DFT results

We ran harmonic transition-state theory on rev-vdW-DF2 on the elementary step SiI* → I* + Si* on the Si-terminated CoSi2(111) slab (remark: this method missed its lab check on barriers) and found that its base-10 logarithm of the forward reaction rate constant in s⁻¹ at 200 °C is 8.4, its base-10 logarithm of the forward reaction rate constant in s⁻¹ at 300 °C is 9.2, its base-10 logarithm of the forward reaction rate constant in s⁻¹ at 400 °C is 9.8 and its log10 of the site-normalized backward rate constant in s⁻¹ at unit coverages, 300 °C is 7.5.
When the reaction C2H5* → C2H4* + H* on Mo/N-terminated β-Mo2N(001) is calculated with harmonic transition-state theory on RPBE//rev-vdW-DF2, the base-10 logarithm of the forward reaction rate constant in s⁻¹ at 200 °C is 7.9, the base-10 logarithm of the forward reaction rate constant in s⁻¹ at 300 °C is 8.8, the base-10 logarithm of the forward reaction rate constant in s⁻¹ at 400 °C is 9.4 and the log10 of the site-normalized backward rate constant in s⁻¹ at unit coverages, 300 °C is 7.3.
When the surface reaction RhCl2_ads → RhCl_ads + Cl_ads on single-crystal Rh(211) is calculated with harmonic transition-state theory on r²SCAN+rVV10//rev-vdW-DF2 (remark: the same calculation in rev-vdW-DF2 missed its lab check on barriers; the slab's lower magnetic state isn't used), the base-10 logarithm of the forward reaction rate constant in s⁻¹ at 200 °C is 11.1, the base-10 logarithm of the forward reaction rate constant in s⁻¹ at 300 °C is 11.4, the base-10 logarithm of the forward reaction rate constant in s⁻¹ at 400 °C is 11.5 and the log10 of the site-normalized backward rate constant in s⁻¹ at unit coverages, 300 °C is 8.3.
We ran harmonic transition-state theory on optB88-vdW//rev-vdW-DF2 on the surface reaction CH3CCH_ads → CH2CCH_ads + H_ads on single-crystal Mo(321) (remark: the same calculation in rev-vdW-DF2 missed its lab check on barriers) and found that its base-10 logarithm of the forward reaction rate constant in s⁻¹ at 200 °C is 7.7, its base-10 logarithm of the forward reaction rate constant in s⁻¹ at 300 °C is 8.6, its base-10 logarithm of the forward reaction rate constant in s⁻¹ at 400 °C is 9.2, its log10 of the site-normalized backward rate constant in s⁻¹ at unit coverages, 300 °C is 6.3 and its log10 of the fraction of gas-phase collisions with the surface that lead to reaction at 300 °C is 0.0.
When the reaction CHCHCHCCH* → CHCCHCHC* + H* on Ru(10-11) is calculated with harmonic transition-state theory on optB88-vdW//rev-vdW-DF2 (remark: the same calculation in rev-vdW-DF2 missed its lab check on barriers), the base-10 logarithm of the forward reaction rate constant in s⁻¹ at 200 °C is 10.2, the base-10 logarithm of the forward reaction rate constant in s⁻¹ at 300 °C is 10.8, the base-10 logarithm of the forward reaction rate constant in s⁻¹ at 400 °C is 11.2 and the log10 of the site-normalized backward rate constant in s⁻¹ at unit coverages, 300 °C is 6.9.
When the NO(a) → N(a) + O(a) dissociation step on the W(110) facet is calculated with harmonic transition-state theory on rev-vdW-DF2 (remark: this method missed its lab check on barriers; the saddle has no imaginary mode on a rigid slab; the saddle is mainly another motion than the bond's breaking), the base-10 logarithm of the forward reaction rate constant in s⁻¹ at 200 °C is 12.6, the base-10 logarithm of the forward reaction rate constant in s⁻¹ at 300 °C is 12.6, the base-10 logarithm of the forward reaction rate constant in s⁻¹ at 400 °C is 12.6 and the log10 of the site-normalized backward rate constant in s⁻¹ at unit coverages, 300 °C is -17.2.
We ran harmonic transition-state theory on rev-vdW-DF2 on the reaction CH3C(CH3)O* → CH3CCH3* + O* on Si-terminated C49-TiSi2(021) (axes a < c < b) (remark: this method missed its lab check on barriers; the surface itself rearranges) and found that its base-10 logarithm of the forward reaction rate constant in s⁻¹ at 200 °C is 8.5, its base-10 logarithm of the forward reaction rate constant in s⁻¹ at 300 °C is 9.4 and its base-10 logarithm of the forward reaction rate constant in s⁻¹ at 400 °C is 10.1.
We ran harmonic transition-state theory on optB88-vdW//rev-vdW-DF2 on the elementary step Ta(NH2)I(ad) → TaI(ad) + NH2(ad) on ε-TaN(10-11) terminated by N atoms (remark: the same calculation in rev-vdW-DF2 missed its lab check on barriers) and found that its base-10 logarithm of the forward reaction rate constant in s⁻¹ at 200 °C is 5.8, its base-10 logarithm of the forward reaction rate constant in s⁻¹ at 300 °C is 7.1, its base-10 logarithm of the forward reaction rate constant in s⁻¹ at 400 °C is 7.9 and its log10 of the site-normalized backward rate constant in s⁻¹ at unit coverages, 300 °C is 6.4.
When CpH(ads) → Cp(ads) + H(ads) on Ir(111) is calculated with harmonic transition-state theory on RPBE//rev-vdW-DF2, the base-10 logarithm of the forward reaction rate constant in s⁻¹ at 200 °C is 7.3, the base-10 logarithm of the forward reaction rate constant in s⁻¹ at 300 °C is 8.3, the base-10 logarithm of the forward reaction rate constant in s⁻¹ at 400 °C is 9.1, the log10 of the site-normalized backward rate constant in s⁻¹ at unit coverages, 300 °C is 4.8 and the log10 of the fraction of gas-phase collisions with the surface that lead to reaction at 300 °C is -2.1.